PBEsol gives monoclinic TaNbO₅ [Pm, monoclinic] (under biaxial strain of +2% in the (001) plane) a volume of 14.1 Å^3/atom.
MACE-MPA-0 (machine-learned potential) predicts that monoclinic Mg₄Zn₃O₇ [C2/m, monoclinic] (C2/m ordered phase, 52% dissimilar pairs) has a volume of 9.9 Å^3/atom.
revPBE gives orthorhombic CrNbS₄ [Cmmm, orthorhombic] (antiferromagnetic order between adjacent (110) planes) a volume of 18.6 Å^3/atom.
PET-OMat-S+D3(BJ) (machine-learned potential) predicts that orthorhombic CdMgBr₂I₂ [Pmm2, orthorhombic] has a volume of 35.9 Å^3/atom.